Crystal	Space group	System	Functional	Remark	Result
gaseous Si(OH)(OEt)2	-	name: diethoxo(hydroxo)silicon	binary-encounter-Bethe (BEB) theory on Hartree-Fock orbitals with an ωB97M-V threshold	this method missed its lab check	maximum total ionisation cross section by electron impact 17.6 Å²
an N dangling bond (backed by three Ga) near the interface of HfO2 on GaN(0001)	-	1.2 Å into the GaN from interface 2, the N face, (000-1), of GaN against HfO2, total charge 0, reaction: N• + H2 → N-H + H	HSE	one path at one site in one model; the released atom ends up bonded, not free; the products have a lower arrangement; not checked against measurements	activation energy of the reverse reaction 2.49 eV; energy difference between final and initial states, E<sub>f</sub> − E<sub>i</sub> -2.27 eV
HfZrO<sub>4</sub> (HZO)	Pc	Sc-vacancy pair (Sc<sub>Hf</sub>–V<sub>O</sub>), polar orthorhombic phase, Hf and Zr in alternate (001) planes, charge +2, spin 1/2, on the O site with 2 Hf and 1 Zr at a mean 2.11 Å, about C1 symmetry, nucleus: Zr with 7 O at 2.09 to 2.22 Å, 2.17 Å from the atom with the most spin	r²SCAN on HSE06 geometries	-	e²qQ/h (⁹¹Zr) 13.0 MHz; net unpaired spin inside the atomic Voronoi polyhedron -0.013 electrons
zinc-blende CdTe	F-43m	Gd on Cd's site	r²SCAN+rVV10 with HSE06 band edges + a hydrogenic model with r²SCAN's band mass	spin-orbit coupling matters here, and is left out; this method missed its lab check; 4f levels left out	E(+/0) - E<sub>VBM</sub> 1.56 eV; E<sub>CBM</sub> - E(+/0) 0.01 eV
hydroxylated m-HfO<sub>2</sub>(001) at a bridging OH coverage of 7.6 nm⁻²	-	surface O atom (bonded to 2 Hf, and to Zr of the adsorbate; 0.1 Å below the adsorbate-free surface's top heavy atom; one of 2 alike) beside reacted ZrCp(NMe2)3 (turned into C11H24N3Zr (with H from the slab, on Hf and O)), 0.95 nm⁻² coverage	r²SCAN+rVV10	other products may be lower	r(O-Hf) 2.16 Å; r(O_surf–Zr_ads) 2.11 Å
aqueous-phase H<sub>2</sub>PO<sub>4</sub>⁻ attack cleaving the Si–O linkage of a Si(OH)<sub>3</sub>-OAs(OH)<sub>2</sub> cluster representing arsenic-doped oxide	-	1 M etchant, 3 more waters treated explicitly, associative channel	ωB97M-V/SMD//B3LYP-D4	this method missed its lab check	E<sub>el</sub>(reactant complex) − E<sub>el</sub>(separated reactants) -61.3 kJ mol⁻¹; TS1 electronic energy relative to the free reactants (Si-O bond forms) -29.5 kJ mol⁻¹; electronic energy of the adduct intermediate relative to the separated reactants -36.4 kJ mol⁻¹; ΔE(TS2, Si–O cleavage + H transfer) vs. separated reactants -2.5 kJ mol⁻¹; electronic energy of the post-reactive complex measured from the reactants at infinite separation -64.9 kJ mol⁻¹
a-In–Ga–Zn–O with cation ratio In:Ga:Zn = 5:1:6	-	O atom (bonded to 3 In; 2.92 Å from the defect) at an O vacancy (charge +2; the missing O was bonded to 3 In and 1 Ga; nearest metals In at 2.4 Å, In at 2.5 Å, Ga at 2.6 Å, In at 2.8 Å and Zn at 3.4 Å)	HSE06 on r²SCAN geometries	such values missed their lab check; a learned potential made the glass	¹⁷O quadrupole coupling constant (C_Q) 6.40 MHz
the reaction Al(CH3)3* → Al(CH3)2* + CH3* on Al/Ni-terminated NiAl(110) precovered with 3.0 (EtCp) per nm²	-	1.64 nm² cell	r²SCAN+rVV10//rev-vdW-DF2	the same calculation in rev-vdW-DF2 missed its lab check on clean surfaces' barriers; the saddle has no imaginary mode on a rigid slab; the layer rearranges into a higher form than its reference, and a lower one may exist	reverse barrier height, E<sub>b</sub>,rev, from products at infinite separation on the surface 0.53 eV
pristine TiN(100)	-	ordered monolayer of the carboxylic acid C7HF5O2 (R-COOH → RCOO* + ½ H2, R = pentafluorophenyl), surface density 2.8 molecules per nm², 1 in each cell	BEEF-vdW on rev-vdW-DF2 geometries	not checked against measurements	per-molecule reaction energy ΔE<sub>r</sub> (from the uncoated surface and gaseous reactant, ΔE<sub>r</sub> < 0 favorable) -2.42 eV; bare-substrate work function 3.15 eV
W (tungsten)	Im-3m	ordered substitutional alloy with In occupying 1/16 of the W sites, W<sub>15</sub>In cell in Pm-3m, no net charge, uniaxial-stress tension in [100], other stress components zero	r²SCAN	-	ΔV/V<sub>0</sub> at 1% tensile strain 0.4 %; ΔV/V<sub>0</sub> at 2.5% tensile strain 1.0 %; ΔV/V<sub>0</sub> at 5% tensile strain 2.0 %; ΔV/V<sub>0</sub> at 7.5% tensile strain 2.8 %; ΔV/V<sub>0</sub> at 10% tensile strain 3.4 %; ΔV/V<sub>0</sub> at 12.5% tensile strain 3.9 %
(0001)-oriented α-Al<sub>2</sub>O<sub>3</sub> with a hydroxylated surface (15.3 bridging OH sites/nm²)	-	band of the antisymmetric C-H stretch of CH3 bonded to C (mixed with the antisymmetric C-H stretch of CH2 bonded to C and Zn; 2 modes per cell) at the reacting site after the step O-SiMe3* + ZnEt2 → O-ZnEt* + SiMe3Et (earlier: SiMe3(NMe2) binds at O-H and loses NMe2 as HNMe2), cell area 1.4 nm²	GGA-PBEsol	another conformer than in r2SCAN+rVV10; the product may have lower forms	average length of the stretching bonds 1.106 Å
amorphous In-Zn oxide (In:Zn = 5:1)	-	Zn atom (bonded to 4 O; 2.70 Å from the defect) at an O vacancy holding one H (charge +1; as H on metal; the missing O was bonded to 2 In and 2 Zn; nearest metals Zn at 1.9 Å, In at 2.2 Å, In at 2.3 Å, Zn at 2.7 Å and In at 3.8 Å)	r²SCAN	not checked against measurements; a learned potential made the glass; without the cell's charged background, about 0.2 eV higher per unit of positive charge; with the core hole its sign may differ	initial-state Zn 1s binding energy relative to the average for zinc in the defect-free film 0.39 eV; initial-state ΔBE(Zn 1s) vs. the same atom without the defect 0.52 eV